{"compound": "RuCl₄ adsorbed on Ru(0001) with an Cl precoverage of 5.9 nm⁻²", "system": "lateral cell area: 1.02 nm²", "method": "RPBE//rev-vdW-DF2", "remark": "the same calculation in rev-vdW-DF2 missed its lab check on clean surfaces; an adsorbed state may be short-lived", "adsorption energy E_ads (negative = bound) [eV]": -0.40}
{"compound": "fluorinated anatase TiO₂(001) with 4.7 terminal F per nm², after adsorption of 0.8 HF per nm²", "system": "removal of one surface atom as TiF4(g), A = 1.28 nm² per surface cell", "method": "r2SCAN+rVV10", "remark": "not checked against measurements; a rebuilt layer, which a real surface needn't reach; an upper bound", "removal energy at the easiest site found, with any ligands taken from the surface [eV]": 4.61}
{"compound": "Co diffusion along the Σ5 (310)[001] symmetric tilt grain boundary in fcc Rh", "method": "r2SCAN meta-GGA", "remark": "this method missed its lab check", "segregation energy referenced to the solute's lowest-energy site in bulk Rh (negative values favor segregation) [eV]": -0.12}
{"compound": "gas-phase reaction Ti(NMe2)(OMe)3 → Ti(OMe)3 + NMe2", "method": "a collision-limit estimate on r2SCAN-D4//PBE0-D3(BJ)", "remark": "not checked against measurements", "log10(k∞,max/s⁻¹) at 200 °C": -12.3, "log10(k∞,max/s⁻¹) at 300 °C": -6.7, "log10(k∞,max/s⁻¹) at 400 °C": -2.7}
{"compound": "the aqueous cleavage of the Ge-Si bond of GeH-Si at a corner of a ten-atom cage cut from silicon and capped with H, as on a (111) face, with Si elsewhere (a cluster model of SiGe) by OH⁻", "system": "3 further explicit waters, etchant at 1 mol/L, direct path with no adduct", "method": "PBE0-D3(BJ)/SMD//B3LYP-D4", "remark": "this method missed its lab check; ωB97M-V's barriers for Ge and SiGe are far above those from measured etch rates", "log10 of the Eyring rate constant per bond (s⁻¹) at 25 °C and 1 M etchant": -9.3}
{"compound": "ZrCp2Cl adsorbed on Al-terminated D023-ZrAl3(110)", "method": "RPBE//rev-vdW-DF2", "remark": "the same calculation in rev-vdW-DF2 missed its lab check; some starts fell apart, so it may be short-lived", "E_f (vs. Zr(s), CH₄(g), HCl(g), H₂(g)) [eV]": 9.48}
{"compound": "Ge(111), with one H on each top Ge atom, after replacing 0.8 H per nm² by Cl", "system": "1.25 nm² cell", "method": "r2SCAN+rVV10", "back-bond scission count per cell": 0}
{"compound": "m-HfO₂", "system": "defect pair of Al at the Hf position and Sn at the Hf position (Al(Hf)–Sn(Hf)), charge 0, spin 1/2, about C1 symmetry, nucleus: O with 1 Al at 1.93 Å and 2 Hf at 2.02 to 2.04 Å, 2.63 Å from the atom with the most spin", "method": "r2SCAN on HSE06 geometries", "remark": "a lower, rearranged state exists; in a test radical the isotropic part was over 25% off the all-electron value", "isotropic hyperfine parameter a for ¹⁷O [MHz]": -5.77, "axial component of the ¹⁷O hyperfine tensor, (A∥ − A_iso)/2 [MHz]": -7.57}
{"compound": "alpha-quartz GeO₂", "space_group": "P3₁21", "system": "defect pair of Al at the Ge position and N at the O position (Al(Ge)–N(O)), minimum-energy configuration at every charge state", "method": "r2SCAN meta-GGA", "remark": "the supercell may bias an open shell's anisotropy; depends on the cell's size; not checked against measurements", "lowest eigenvalue of the elastic dipole tensor in charge state +1, with the Fermi level at the VBM (positive for lattice expansion) [eV]": -14.1, "intermediate principal component of the defect elastic dipole in charge state +1, Fermi energy at the valence-band maximum, positive for a defect that expands the host [eV]": 4.0, "maximum eigenvalue of the elastic dipole tensor P_ij for q = +1 and E_F = E_VBM (positive = expansive) [eV]": 5.9}
{"compound": "β-Si₃N₄", "system": "defect pair of Ge at the Si position and P at the Si position (Ge(Si)–P(Si)), minimum-energy configuration at every charge state", "method": "HSE06 hybrid DFT", "remark": "its two charges lie on unlike sites or axes; not checked against measurements", "(+1/-1) charge transition level above the VBM at -1.5% hydrostatic volume change [eV]": 4.022, "(+1/-1) charge transition level above the VBM at +1.5% hydrostatic volume change [eV]": 3.903, "ε(+1/-1) − E_VBM at -2% biaxial (001) strain [eV]": 4.158, "ε(+1/-1) − E_VBM at +2% biaxial (001) strain [eV]": 3.718, "Fermi level above E_V at which the stable charge state changes between +1 and -1, for the lowest-energy defect orientation at -1% strain under uniaxial stress along [100] [eV]": 3.975, "Fermi level above E_V at which the stable charge state changes between +1 and -1, for the lowest-energy defect orientation at +1% strain under uniaxial stress along [100] [eV]": 3.920}
{"compound": "the aqueous conversion of [CeCl2(OH)(H2O)4]⁺ (pentagonal bipyramidal, singlet) to [CeCl2(OH)(H2O)3]⁺ (octahedral, singlet)", "system": "balanced by liquid water", "method": "r2SCAN-D4/SMD//B3LYP-D4 with no outer waters", "remark": "not checked against measurements", "standard free energy change ΔG° at 25 °C [kJ/mol]": 19.6}
{"compound": "Si(111) bearing one H per top Si atom, following adsorption of 1.7 HCl per nm²", "system": "reaction HCl(g) → HCl(surface, split or whole), A = 1.15 nm² per surface cell", "method": "RPA@PBEsol//r2SCAN+rVV10", "remark": "r2SCAN+rVV10 missed its lab check on metals; a rebuilt layer, which a real surface needn't reach", "integral reaction energy at this coverage, averaged from zero coverage [eV]": -0.39}
{"compound": "the reaction MoO2(acac)2* → MoO2(CH3C(O)CHC(CH2)O)(acac)* + H* on Mo(321) precovered with 16.2 B per nm²", "system": "1.67 nm² cell, acac: acetylacetonate", "method": "harmonic transition-state theory on rev-vdW-DF2", "remark": "this method missed its lab check on clean surfaces' barriers; may be too fast, as any rise to the separated fragments isn't counted", "200 °C forward rate constant, log10(k/s⁻¹)": 4.6, "300 °C forward rate constant, log10(k/s⁻¹)": 5.9, "400 °C forward rate constant, log10(k/s⁻¹)": 6.8, "log10 of the reactive sticking probability at 300 °C": 0.0}
{"compound": "dissociative electron attachment to gas-phase SbCl₂(NiPr₂) forming NiPr₂⁻ and SbCl₂", "method": "B2GP-PLYP-D3(BJ)//ωB97X-D3(BJ)", "remark": "not checked against measurements", "0 K thermochemical threshold energy [eV]": 1.74}
{"compound": "one adsorbed Cu atom on a (111)-oriented Au substrate compressed by 1.5% along both in-plane directions", "method": "r2SCAN+rVV10", "minimum adatom–Au distance at the TS of the lowest-barrier hop [angstrom]": 2.44, "height above the topmost atom of the clean surface at the saddle point of the lowest-barrier hop [angstrom]": 1.78, "Bader charge at the transition state for the most favourable hop [e]": 0.32, "absolute value of the Hirshfeld-projected spin moment on the adatom, easiest-hop TS [μ_B]": 0.00}
{"compound": "MoSi₂", "space_group": "I4/mmm", "system": "vacancy-assisted K migration, substitutional on the Si site, paired with V_Si", "method": "optB86b-vdW on r2SCAN geometries", "remark": "not checked against measurements; may not be converged with the cell's size", "impurity–vacancy binding energy (positive if attractive) [eV]": 1.09}
{"compound": "SiO₂ α-cristobalite (101) with 4.9 Q3 silanols per nm², subsequently modified by adding 2.5 HCl per nm²", "system": "recoil ejection of H3O from the surface, 1.678 eV recoil of H₃O as a whole along the outward surface normal, no covalent bonds to the surface, O 0.99 Å below the highest atom, 1.63 nm² cell, 0 K, single trajectory", "method": "r2SCAN molecular dynamics", "remark": "may be off, as the trajectory didn't conserve energy well", "potential energy change at 119.89 fs [eV]": 0.94, "potential energy change at 146.65 fs [eV]": 1.04, "potential energy change at 179.56 fs [eV]": 1.13, "potential energy change at 223.36 fs [eV]": 1.28}
{"compound": "AlN:Y (33.3 cat%), layered hexagonal structure with the layers fixed flat", "system": "wz (0001) in-plane lattice, ε_∥ = +2%, 1 SQS, Al₃₂Y₁₆N₄₈", "method": "r2SCAN+rVV10", "remark": "not checked against measurements", "lattice constant a [angstrom]": 3.413, "c-axis lattice parameter [angstrom]": 4.739}
{"compound": "a free-standing (100) film of 6 cation layers cut from polar orthorhombic (Pca21) Hf0.5Zr0.5O2", "system": "polar axis c, Hf and Zr in alternate planes, 1×2 cell, bare, doped with 1 Ti for Hf per 51 Å² cell, dopants in the outermost cation layer at the face with the lower vacuum level before doping", "method": "r2SCAN+rVV10", "remark": "not checked against measurements", "mean bond-vector displacement upon doping in cation plane 1, counted from the undoped film's higher-vacuum-level face [angstrom]": 0.01, "mean bond-vector displacement upon doping in cation plane 2, counted from the undoped film's higher-vacuum-level face [angstrom]": 0.01, "mean bond-vector displacement upon doping in cation plane 3, counted from the undoped film's higher-vacuum-level face [angstrom]": 0.02, "mean bond-vector displacement upon doping in cation plane 4, counted from the undoped film's higher-vacuum-level face [angstrom]": 0.09, "mean bond-vector displacement upon doping in cation plane 5, counted from the undoped film's higher-vacuum-level face [angstrom]": 0.24, "mean bond-vector displacement upon doping in cation plane 6, counted from the undoped film's higher-vacuum-level face [angstrom]": 0.52}
{"compound": "aluminum on Mo sites in the tetragonal MoSi₂(110) / N-terminated WC-type TaN(0001) coincidence interface", "system": "solute at the most compressed of the Mo sites, 0.71 nm² of interface per solute, matching 4:9 surface unit cells, rotated 0.1°, TaN at 2.8% and 2.5% strain", "method": "r2SCAN meta-GGA", "remark": "not checked against measurements; an idealized interface, with no sites tried inside the TaN; may not be fully relaxed; it has split into two defects; the solute relaxes over 1 Å off that site", "segregation energy relative to a substitutional site in bulk MoSi₂ (negative = favorable segregation) [eV]": -4.31}
{"compound": "amorphous Ga2O3", "system": "O atom (bonded to 3 Ga; 3.00 Å from the defect) at an O vacancy (charge 0; the missing O was bonded to 3 Ga; nearest metals Ga at 1.6 Å, Ga at 1.8 Å, Ga at 2.1 Å, Ga at 3.1 Å and Ga at 3.3 Å)", "method": "r2SCAN meta-GGA", "remark": "such values missed their lab check; a learned potential made the glass", "¹⁷O quadrupolar coupling constant C_Q [MHz]": 5.46, "EFG tensor asymmetry": 0.57}
{"compound": "a-InZnO (In:Zn = 2:1)", "system": "O atom (bonded to 3 In and 1 Zn; 3.88 Å from the defect) at interstitial H (charge -1; as H on metal; nearest metals Zn at 1.6 Å, Zn at 1.7 Å, In at 2.9 Å, In at 3.3 Å and Zn at 3.6 Å)", "method": "r2SCAN meta-GGA", "remark": "not checked against measurements; a learned potential made the glass; usually not the lowest form at this charge; includes a lasting rearrangement of the glass; without the cell's charged background, about 0.2 eV higher per unit of positive charge; with the core hole its sign may differ", "ΔE_B(O 1s, initial state) with respect to the pristine-film O average [eV]": 0.21, "ΔE_B(O 1s, initial state) with respect to the same site in the defect-free cell [eV]": 0.07}
{"compound": "amorphous HfO₂ film on amorphous SiO₂", "system": "Si atom (bonded to 1 H at 1.47 Å and 3 O at 1.60 to 1.64 Å; bonded to the added H; 1.3 Å into the amorphous SiO2 from the interface) at an O vacancy with added 2 H (charge 0; 0.6 Å into the amorphous HfO2 from the interface) in a stack", "method": "HSE06 hybrid DFT", "remark": "one small model of the interface; includes a wider rearrangement of the stack", "ground-state Si partial charge from intrinsic atomic orbitals [e]": 1.58}
{"compound": "F-covered AlN(0001) (3 F per 4 topmost Al)", "system": "surface F atom (bonded to Al; 0.1 Å below the adsorbate-free surface's top heavy atom; one of 3 alike) beside reacted HBr (split into Br (on Al) and H (on F)), θ = 1.00 nm⁻²", "method": "PBEsol ΔSCF on r2SCAN+rVV10 geometries", "remark": "its lab check passed, but had no case like this; the slab has an unscreened polarization field; the slab's own field lowers the top's lines by roughly 0.55 eV against the substrate's; other products may be lower", "F 1s BE (vs. E_vac of the adsorbate-free surface, one-point calibration to experiment) [eV]": 690.43}
{"compound": "SiH₃Cl(ad) → SiH₃(ad) + Cl(ad) on Co/Si-terminated CoSi(100) precovered with PF₃ at 4.3 × 10¹⁴ cm⁻²", "system": "lateral cell area: 1.17 nm²", "method": "RPBE//rev-vdW-DF2", "reverse activation barrier from the separately adsorbed products [eV]": 1.07, "E_TS − E(gas-phase reactant) [eV]": 1.13, "change in apparent activation energy relative to the clean surface, both measured from the gas phase [eV]": 1.49}
{"compound": "amorphous In-Ga-Zn-O (In:Ga:Zn = 4:1:1)", "system": "In atom (bonded to 6 O; 3.00 Å from the defect) at an O vacancy holding two H (charge 0; as two H on metals; the missing O was bonded to 3 In; nearest metals In at 2.1 Å, In at 2.2 Å, In at 2.2 Å, In at 3.0 Å and In at 3.4 Å)", "method": "r2SCAN meta-GGA", "remark": "not checked against measurements; a learned potential made the glass; with the core hole its sign may differ", "ΔE_B(In 1s, initial state) with respect to the pristine-film In average [eV]": 0.30, "ΔE_B(In 1s, initial state) with respect to the same site in the defect-free cell [eV]": -0.01}
{"compound": "Hf(NEtMe)4 adsorbed on hydroxylated rutile SnO2(110), with 4.7 terminal OH and 4.7 bridging OH per nm²", "system": "coverage 0.58 per nm², reacted: HfC12H33N4 (with H from the surface, on O)", "method": "rev-vdW-DF2//r2SCAN+rVV10", "remark": "not checked against measurements; depends on the slab's thickness; other products may be lower", "reactive chemisorption energy, gas-phase reference (negative = exothermic) [eV]": -1.93}
{"compound": "reaction of In(CH₃)₃ with HBr to form In(CH₃)₂Br and CH₄ in the gas phase", "method": "CCSD(T)//ωB97X-D3(BJ)", "remark": "the same calculation in ωB97M-V missed its lab check on activation energies; its basis overbinds saddles with such heavy atoms, so the barrier is probably too low", "298 K activation enthalpy for the singlet channel measured from the separated-reactant asymptote [kJ/mol]": 2.1}
{"compound": "ZrHfO₄", "space_group": "Pc", "system": "S at the O position (S(O)), O site, CN = 2 Hf + 2 Zr, ⟨d⟩ = 2.19 Å, M = 1 μB (q = +5) and 0 μB (q = +4), metastable geometry for q = +4", "method": "r2SCAN meta-GGA", "remark": "it has rearranged away from the named sites; one charge is never the lowest (negative U); an unsure charge correction; a lower structure may be missing; from an extrapolated curve; such values missed their lab check", "E_rel (q = +5, from the q = +4 geometry) [eV]": 1.39}
{"compound": "B-for-C substitution at a C dangling bond with three Si back-bonds near the Al₂O₃/4H-SiC(0001) interface", "system": "1.1 Å from the Al₂O₃/4H-SiC(0001̄) C-face interface (interface 2), on the 4H-SiC side", "method": "TASK", "remark": "one site in one model; one charge is only metastable; the same calculation in HSE06 missed its lab check", "ε(+2/+1) − E_VBM, 4H-SiC [eV]": -0.63}
{"compound": "alpha-Al₂O₃", "space_group": "R3̄c", "system": "defect pair of Ge at the Al position and La at the Al position (Ge(Al)–La(Al)), charge 0, spin 1/2, about C1 symmetry, nucleus: O with 3 Al at 1.82 to 1.97 Å and 1 Ge at 1.96 Å, 1.96 Å from the atom with the most spin", "method": "PBEsol on HSE06 geometries", "remark": "this charge is never the stable one", "isotropic hyperfine parameter a for ¹⁷O [MHz]": -103, "axial component of the ¹⁷O hyperfine tensor, (A∥ − A_iso)/2 [MHz]": -17.9, "eQV_zz/h at the ¹⁷O nucleus [MHz]": 2.42, "N↑ − N↓ in the atom's Voronoi cell [electrons]": 0.112}
{"compound": "(010)-oriented monoclinic ZrO₂ between two (001)-oriented TiN electrodes with O added at an areal density of 5.5 nm⁻²", "system": "Ti atom (bonded to 1 O at 1.98 Å and 5 N at 2.03 to 2.18 Å; 2.9 Å from the defect's centre; in the electrode's outer plane) at N on O's site (0.7 Å outside the electrode's outer plane) in a stack", "method": "LAK ΔSCF on r2SCAN geometries", "remark": "atoms' shifts narrowly missed their lab check; one small model of the interface; includes a wider rearrangement of the stack; atoms move off their sites", "Fermi-level-referenced Ti 2p3/2 binding energy (calibrated with one measured line) [eV]": 455.79, "Ti 2p core-level shift relative to the mean binding energy inside the defect-free electrode [eV]": 0.87}